Simulation summary

Crystal	Symmetry	System	Theory	Remark	Result
InGaAl2O6	Cm	-3% uniaxial strain along [100], other dimensions held	PBE	-	mean distance to the nearest neighbour 1.882 Å; shortest distance from Ga to its first shell of neighbours 1.881 Å; longest distance from Ga to its first shell of neighbours 1.931 Å
VMn	Pm-3m	+1.8% shear strain between [001] and [110]	PBEsol	-	mean distance to the nearest neighbour 2.436 Å; shortest distance from Mn to its first shell of neighbours 2.436 Å; longest distance from Mn to its first shell of neighbours 2.478 Å
TaP	I41md	+2.25% shear strain between [100] and [001]	PBEsol	-	mean distance to the nearest neighbour 2.502 Å; shortest distance from P to its first shell of neighbours 2.493 Å; longest distance from P to its first shell of neighbours 2.527 Å
cubic NbW₃	No. 221	with the lattice vectors of NbZn₃	PBEsol	-	mean distance to the nearest neighbour 2.742 Å; mean distance from the W site to its 12 nearest neighbours 2.742 Å
rhombohedral RuFe₃C₄	No. 146	+3.38% shear deformation between [112̄0] and [11̄00]	PBEsol	-	mean distance to the nearest neighbour 1.886 Å; shortest distance from C to its first shell of neighbours 1.867 Å; longest distance from C to its first shell of neighbours 2.025 Å
tetragonal ScInN₂	No. 123	with the lattice vectors of ScGaN₂	PBEsol	-	mean distance to the nearest neighbour 2.179 Å; mean distance from the In site to its 6 nearest neighbours 2.185 Å
orthorhombic Ba₂SrTi₃O₉	No. 25	-3.6% [001] uniaxial strain, lateral dimensions fixed	PBE	-	mean distance to the nearest neighbour 2.093 Å; shortest distance from Sr to its first shell of neighbours 2.695 Å; longest distance from Sr to its first shell of neighbours 3.428 Å
VSe₂	-	freestanding sheet, uniaxially strained by +3% along a shortest lattice vector	PBE	-	mean distance to the nearest neighbour 2.491 Å; height between the outermost atoms 3.124 Å; shortest distance from V to its first shell of neighbours 2.491 Å; longest distance from V to its first shell of neighbours 2.515 Å; transverse strain in the plane -0.334 %
orthorhombic YOCl	No. 67	with the lattice vectors of NdOCl	PBEsol	-	mean distance to the nearest neighbour 2.544 Å; mean distance from the Y site to its 4 nearest neighbours 2.256 Å
SnGeSi4N8	Pm	+3% biaxial strain in the (001) plane, other dimensions held	PBE	-	mean distance to the nearest neighbour 1.803 Å; shortest distance from Si to its first shell of neighbours 1.746 Å; longest distance from Si to its first shell of neighbours 1.866 Å
monoclinic Ir₂PtNiSi₄	No. 6	(100) in-plane biaxial strain of -2.4%, no out-of-plane cell relaxation	PBE	-	mean distance to the nearest neighbour 2.363 Å; shortest distance from Ir to its first shell of neighbours 2.355 Å; longest distance from Ir to its first shell of neighbours 2.896 Å
monoclinic Al₄P₃Sb	No. 8	+3.6% shear deformation between [010] and [001]	r2SCAN	-	mean distance to the nearest neighbour 2.397 Å; shortest distance from Sb to its first shell of neighbours 2.569 Å; longest distance from Sb to its first shell of neighbours 2.631 Å
ReMoTe₄	-	freestanding sheet	PBE	-	mean distance to the nearest neighbour 2.705 Å; height between the outermost atoms 4.048 Å; lattice constant a 3.441 Å; lattice constant b 6.379 Å; mean distance from the Re site to its 8 nearest neighbours 2.787 Å
WMoO6	Pm	+2.4% uniaxial strain along [010], other dimensions held	rVV10	-	mean distance to the nearest neighbour 1.800 Å; shortest distance from Mo to its first shell of neighbours 1.685 Å; longest distance from Mo to its first shell of neighbours 2.129 Å
CoNiTi2O6	R3	+2.25% shear strain between [1-100] and [11-20]	PBE	-	mean distance to the nearest neighbour 1.915 Å; shortest distance from Ni to its first shell of neighbours 2.047 Å; longest distance from Ni to its first shell of neighbours 2.112 Å
HgBr₂	-	freestanding sheet	PBEsol	-	mean distance to the nearest neighbour 2.643 Å; height between the outermost atoms 3.313 Å; lattice constant a 4.120 Å; mean distance from the Br site to its 2 nearest neighbours 2.643 Å
monoclinic LiMg₂Sn	No. 8	+4.5% shear deformation between [100] and [010]	LDA	-	mean distance to the nearest neighbour 2.919 Å; shortest distance from Mg to its first shell of neighbours 2.972 Å; longest distance from Mg to its first shell of neighbours 3.330 Å
trigonal Au₅Ag₆Al₃	No. 156	with the lattice vectors of Au₅Ag₆In₃	PBEsol	-	mean distance to the nearest neighbour 2.843 Å; mean distance from the Al site to its 12 nearest neighbours 2.892 Å
nevskite (BiSe)	P-3m1	+1.5% biaxial strain in the (0001) plane, other dimensions held	PBE+D3(BJ)	-	mean distance to the nearest neighbour 2.950 Å; shortest distance from Se to its first shell of neighbours 2.886 Å; longest distance from Se to its first shell of neighbours 3.111 Å
hexagonal CoNi₄Cu₅	No. 187	(0001) in-plane biaxial strain of +3%, no out-of-plane cell relaxation	PBEsol	-	mean distance to the nearest neighbour 2.521 Å; shortest distance from Cu to its first shell of neighbours 2.519 Å; longest distance from Cu to its first shell of neighbours 2.543 Å
triclinic Mg₄Zr₂SnSiN₈	No. 1	with the lattice vectors of Mg₄Ge₂SnSiN₈	PBE	-	mean distance to the nearest neighbour 1.929 Å; mean distance from the Zr site to its 4 nearest neighbours 2.044 Å
LuTaO4	P2/c	+1.5% uniaxial strain along [100], other dimensions held	PBE	doubtful: this method may have relaxed the cell to another structure than the given one	mean distance to the nearest neighbour 1.991 Å; shortest distance from O to its first shell of neighbours 1.908 Å; longest distance from O to its first shell of neighbours 2.203 Å
tetragonal InGa₂As₃	No. 119	(001) in-plane biaxial strain of +1.6%, no out-of-plane cell relaxation	PBEsol	-	mean distance to the nearest neighbour 2.519 Å; shortest distance from As to its first shell of neighbours 2.495 Å; longest distance from As to its first shell of neighbours 2.631 Å
monoclinic Pt₇NiGe₄Si₄	No. 6	(001) in-plane biaxial strain of +1.5%, no out-of-plane cell relaxation	PBE	-	mean distance to the nearest neighbour 2.452 Å; shortest distance from Ge to its first shell of neighbours 2.507 Å; longest distance from Ge to its first shell of neighbours 3.045 Å
triclinic YGaAl₆O₁₂	No. 1	with the lattice vectors of YInAl₆O₁₂	PBE	-	mean distance to the nearest neighbour 1.842 Å; mean distance from the Ga site to its 6 nearest neighbours 2.064 Å
orthorhombic TaNb₃CN₃	No. 25	+1% [001] uniaxial strain, lateral dimensions fixed	PBEsol	-	mean distance to the nearest neighbour 2.218 Å; shortest distance from N to its first shell of neighbours 2.207 Å; longest distance from N to its first shell of neighbours 2.285 Å
15R-ZnS	-	+1% [11̄00] uniaxial strain, lateral dimensions fixed	PBE	-	mean distance to the nearest neighbour 2.364 Å; shortest distance from S to its first shell of neighbours 2.362 Å; longest distance from S to its first shell of neighbours 2.370 Å
tetragonal SrVSb₂	No. 139	(110) in-plane biaxial strain of +1%, no out-of-plane cell relaxation	PBEsol	-	mean distance to the nearest neighbour 2.932 Å; shortest distance from Sb to its first shell of neighbours 2.723 Å; longest distance from Sb to its first shell of neighbours 2.991 Å
Sb2Te3	R-3m	+3% biaxial strain in the (0001) plane, other dimensions held	PBE+D3(BJ)	-	mean distance to the nearest neighbour 3.075 Å; shortest distance from Sb to its first shell of neighbours 3.044 Å; longest distance from Sb to its first shell of neighbours 3.196 Å
willemite-II Si3N4	I-43d	+3% biaxial strain in the (111) plane, other dimensions held	PBE	-	mean distance to the nearest neighbour 1.782 Å; shortest distance from N to its first shell of neighbours 1.778 Å; longest distance from N to its first shell of neighbours 1.802 Å
cubic Lu₂Zr₂O₇	No. 227	with the lattice vectors of Sc₂Zr₂O₇	PBEsol	-	mean distance to the nearest neighbour 2.084 Å; mean distance from the Lu site to its 8 nearest neighbours 2.333 Å
orthorhombic CsAlBrF₂	No. 44	with the lattice vectors of CsTlBrF₂	PBE	-	mean distance to the nearest neighbour 2.271 Å; mean distance from the Al site to its 4 nearest neighbours 2.306 Å